Computed values

Formula	Symmetry	Case	Functional	Remark	Result
Ni2AgAl3	Cmmm	-	HSE06	-	density of states within about 0.2 eV of the Fermi level 0.212 states/eV per atom; shear modulus (Hill average) 59.06 GPa; Young's modulus (Hill average) 156.0 GPa; Poisson's ratio (Hill average) 0.321; longitudinal speed of sound in a polycrystal 5.909 km/s; transverse speed of sound in a polycrystal 3.034 km/s
VPd7	Fm-3m, cubic	-	PBEsol+DMFT	-	largest lasting moment of a d shell in the paramagnet 1.576 μB; largest instantaneous moment of a d shell 2.394 μB; mass enhancement of the quasiparticles 1.635
SrIr2O6	P-31m	-	MACE-MPA-0 (machine-learned potential)	without LO-TO splitting	top optical phonon 568 cm-1
CsKNa2Te2	P4mm	-	HSE06	-	volume 38 Å³/atom
Hg4MnSe2Te3	Imm2, orthorhombic	-	PET-OMat-S (machine-learned potential)	not the ground state	shear modulus (Hill average) 13.04 GPa; Young's modulus (Hill average) 34.99 GPa; Poisson's ratio (Hill average) 0.342; longitudinal speed of sound in a polycrystal 2.791 km/s; transverse speed of sound in a polycrystal 1.367 km/s; elastic Debye temperature 142.1 K
RhNiCuAl3	P4mm	-	PBEsol	-	lowest optical phonon at the zone centre (negative if imaginary) 121.9 cm⁻¹
GaS	R-3m	-1% uniaxial strain along [0001]	r²SCAN+D3(BJ)	-	mean transverse strain 0.083 %
L12 VNi3	Pm-3m	-	r2SCAN	without LO-TO splitting	top optical phonon 282 cm-1
Li2CaGeSe2S2	Fmm2, orthorhombic	-	r²SCAN+SOC	-	volume 21 Å³/atom
CaMgLi	I4mm, tetragonal	-	HSE06	-	density of states within about 0.2 eV of the Fermi level 0.541 states/eV per atom; mean Fermi velocity 5.946 10⁵ m/s; shear modulus (Hill average) 14.58 GPa; Young's modulus (Hill average) 35.62 GPa; elastic constant C11 34.52 GPa; elastic constant C12 14.30 GPa
Ta3Nb3S4	Amm2	-	r²SCAN+rVV10+SOC	-	volume 18 Å³/atom
Pt10PbGe	P-1	-	PBEsol	-	bulk modulus 223 GPa
Zr4B2SbS	P-6m2, hexagonal	-	HSE06	-	energy of formation -1.1 eV/atom
In3Ga3Sb2As4	Cm, monoclinic	-	r²SCAN+D3(BJ)-ATM	-	volume 27 Å³/atom
Mo8Pd	I4/mmm, tetragonal	-	PBEsol	-	volume 15 Å³/atom
In2BP3	I-4m2	-3% uniaxial strain along [001]	TPSS	-	energy relative to the unstrained cell 6.056 meV/atom; uniaxial stress, positive in tension -2.922 GPa
RbK3Zn2As2H2	Pm	-3.6% uniaxial strain along [001]	SevenNet-l3i5+D3(BJ) (machine-learned potential)	-	volume 25 Å³/atom
Ba4BiTe2Br	I4/mmm, tetragonal	-	PET-OMat-S (machine-learned potential)	without LO-TO splitting	top optical phonon 96 cm-1
VF5	Cc, monoclinic	under 0.5 GPa pressure	r²SCAN+D3(BJ)	without LO-TO splitting	top optical phonon 847 cm-1
RbMgAs	P4/nmm, tetragonal	-	r2SCAN	-	volume 29 Å³/atom
Cu2HgSnSTe3	Cm, monoclinic	under 3 GPa pressure	r2SCAN	-	lattice constant a 8.449 Å; lattice constant b 8.484 Å; lattice constant c 7.232 Å; density 6.752 g/cm³; mean distance to the nearest neighbour 2.432 Å; shortest distance from Te to its first shell of neighbours 2.534 Å
Cu2ZnGeTe4	I-4, tetragonal	-	LAK	doubtful: it includes the strain energy of another functional's geometry	energy of formation -0.3 eV/atom
Heusler MnPd2In	-	-	HSE06	without LO-TO splitting	top optical phonon 182 cm-1
La3AuS6	P-1	-2.4% biaxial strain in the (001) plane	r2SCAN	without LO-TO splitting	top optical phonon 354 cm-1
glaserite-type K3NaMo2O8	P-3m1, trigonal	-	PBEsol	-	mean electronic relative permittivity 2.772; long-wavelength refractive index (mean over directions) 1.665; birefringence (extraordinary less ordinary index) 0.032
ZnGa2Se2	R-3m, rhombohedral	-	r2SCAN	without LO-TO splitting	top optical phonon 308 cm-1
KAuC2	P4/mmm, tetragonal	-	PBEsol	-	static permittivity 8
Sc3Se2S2	C2/m, monoclinic	-	SevenNet-l3i5 (machine-learned potential)	-	energy of formation -1.9 eV/atom
2H-NbSe2	-	shear strain of +4.5% between the [1-100] and [0001] directions	r²SCAN+D3(BJ)	-	mean distance to the nearest neighbour 2.594 Å; shortest distance from Se to its first shell of neighbours 2.593 Å; longest distance from Se to its first shell of neighbours 2.602 Å
CaCu4Tl	F-43m, cubic	-	HSE06	-	bulk modulus 76 GPa
HgBe2SSe2	P3m1, trigonal	-	PBEsol	-	elastic constant C13 44.04 GPa; elastic constant C33 168.1 GPa; elastic constant C44 29.62 GPa; Poisson's ratio (Hill average) 0.295; longitudinal speed of sound in a polycrystal 4.361 km/s; transverse speed of sound in a polycrystal 2.353 km/s
Ba2GaVO6	Fm-3m	-	HSE06	-	theoretical smallest direct gap 2.906 eV